{"formula": "MnScSb2O6", "sg": "P-1", "xc": "HSE06 hybrid DFT", "calculated Eg^dir [eV]": 2.79}
{"formula": "LiMnF3", "sg": "R3c", "xc": "HSE06 hybrid DFT", "calculated Eg^dir [eV]": 5.70}
{"formula": "inverse perovskite LiSrH3", "xc": "HSE06 hybrid DFT", "calculated Eg^dir [eV]": 3.94}
{"formula": "Ba2PdWO6", "sg": "Fm-3m", "xc": "r2SCAN meta-GGA", "calculated Eg^dir [eV]": 1.79}